## Mn$_2$O$_3$ [Cc]
r²SCAN+U results
density: 5.06 g/cm³
measured: Mn2O3 (bixbyite, Ia-3): density 5.1 g/cm³

## Heusler TiMnCo2 [Fm-3m]
DFT (r2SCAN) results
density: 7.33 g/cm³
energy above competing phases: -36 meV/atom
cohesive energy: 4.72 eV/atom
states at Fermi level: 0.36 per eV per atom

## tetragonal BCr
DFT (r2SCAN) results
density: 6.33 g/cm³
cohesive energy: 5.26 eV/atom
states at Fermi level: 0.47 per eV per atom
measured: density 6.14 g/cm³ (tetragonal, theoretical density)

## Rb2KP [P63/mmc]
LAK results
density: 2.66 g/cm³
energy above competing phases: -8 meV/atom

## O'3-NaNiO$_2$
r²SCAN+rVV10 results
density: 4.89 g/cm³
energy above competing phases: -37 meV/atom
cohesive energy: 4.38 eV/atom
measured: density 4.72 g/cm³ (monoclinic low-temperature form)

## B$_2$Ni$_3$O$_6$ [Pnnm]
r²SCAN+U results
density: 4.86 g/cm³
energy above competing phases: -11 meV/atom

## AlLiTe$_3$ [Cc]
r²SCAN+rVV10 results
density: 4.25 g/cm³
energy above competing phases: 124 meV/atom
cohesive energy: 3.11 eV/atom

## Co$_2$FeNiSi$_4$Zr$_2$ [P$\bar{4}$m2]
DFT (r2SCAN) results
density: 6.47 g/cm³
energy above competing phases: 13 meV/atom
cohesive energy: 5.59 eV/atom
states at Fermi level: 0.47 per eV per atom

## MnTcI2Br4 [C2]
r²SCAN+U results
density: 4.50 g/cm³
energy above competing phases: 11 meV/atom

## TlMnCrI6 [P-31c]
r²SCAN+U+rVV10 results
density: 5.62 g/cm³

## AgKTe$_2$Zn [I$\bar{4}$m2]
r²SCAN+rVV10 results
density: 5.43 g/cm³
energy above competing phases: 48 meV/atom
cohesive energy: 2.77 eV/atom

## FLiO$_3$S [C2/m]
r²SCAN+rVV10 results
density: 2.41 g/cm³
energy above competing phases: -33 meV/atom
cohesive energy: 4.31 eV/atom

## Rb2RuBr4F2 [I4/mmm]
r²SCAN+rVV10 results
density: 4.15 g/cm³
energy above competing phases: 29 meV/atom
cohesive energy: 3.41 eV/atom

## GeH2S3 [Cc]
DFT (r2SCAN) results
density: 2.32 g/cm³
energy above competing phases: 3 meV/atom
cohesive energy: 3.19 eV/atom

## O$_6$ScTi$_3$ [R3]
DFT (r2SCAN) results
density: 4.38 g/cm³
cohesive energy: 6.80 eV/atom
states at Fermi level: 0.23 per eV per atom

## F$_4$FeNa$_4$O [I4/mmm]
DFT (r2SCAN) results
density: 3.50 g/cm³
energy above competing phases: 128 meV/atom
cohesive energy: 4.05 eV/atom

## Li2SeO4·H2O [P21]
r²SCAN+rVV10 results
density: 2.69 g/cm³
energy above competing phases: 1 meV/atom
cohesive energy: 3.92 eV/atom
measured: density 2.56 g/cm³ (monoclinic)

## H$_3$LuO$_3$ [P6$_3$22]
r²SCAN+D4 results
density: 5.27 g/cm³

## Cu$_2$O$_{12}$S$_3$ [R$\bar{3}$]
DFT (r2SCAN) results
density: 3.34 g/cm³
cohesive energy: 4.09 eV/atom

## CaFe$_5$O$_8$ [I$\bar{4}$m2]
r²SCAN+U results
density: 4.57 g/cm³
energy above competing phases: 63 meV/atom

## ZnZr(BO3)2 [P-31c]
DFT-PBE results
density: 4.43 g/cm³
energy above competing phases: 58 meV/atom
cohesive energy: 6.33 eV/atom

## Cl$_4$Cs$_2$Sr [I4/mmm]
r²SCAN+rVV10 results
density: 3.06 g/cm³
energy above competing phases: 41 meV/atom
cohesive energy: 3.82 eV/atom

## Ac$_2$BaP$_2$ [P4/nmm]
DFT-PBE results
density: 5.71 g/cm³
energy above competing phases: 12 meV/atom
cohesive energy: 4.42 eV/atom
states at Fermi level: 0.64 per eV per atom

## Cr$_3$Fe$_2$MgO$_8$ [R$\bar{3}$m]
DFT (r2SCAN) results
density: 4.83 g/cm³
energy above competing phases: 6 meV/atom
cohesive energy: 5.42 eV/atom
states at Fermi level: 0.47 per eV per atom

## Be$_{12}$Te$_3$Ti$_4$Zr$_5$ [P$\bar{6}$2m]
DFT (r2SCAN) results
density: 5.17 g/cm³
energy above competing phases: 69 meV/atom
cohesive energy: 4.53 eV/atom
states at Fermi level: 0.46 per eV per atom

## CoInF3 [Pm-3m]
r²SCAN+U results
density: 5.43 g/cm³
energy above competing phases: 158 meV/atom

## CsMn$_2$S$_6$Sn [Cmcm]
DFT-PBE results
density: 3.30 g/cm³
cohesive energy: 3.71 eV/atom

## Mn4Co3Al [Im-3m]
DFT (r2SCAN) results
density: 7.29 g/cm³
cohesive energy: 4.06 eV/atom
states at Fermi level: 0.51 per eV per atom

## Na2C2O4 [P21/c]
r²SCAN+rVV10 results
density: 2.45 g/cm³
energy above competing phases: 19 meV/atom
cohesive energy: 5.31 eV/atom

## Cs$_4$NiO$_5$ [P$\bar{1}$]
r²SCAN+U results
density: 4.48 g/cm³
energy above competing phases: 30 meV/atom

## FeLi$_3$O$_6$ [R$\bar{3}$]
r²SCAN+U results
density: 2.78 g/cm³
energy above competing phases: 187 meV/atom

## Hf2NbN2 [I4/mmm]
DFT (r2SCAN) results
density: 11.93 g/cm³
cohesive energy: 7.21 eV/atom
states at Fermi level: 0.37 per eV per atom